DFT results

Sr2CaIrS6 (P21/c) was studied in PBEsol, where its bulk modulus equals 56 GPa.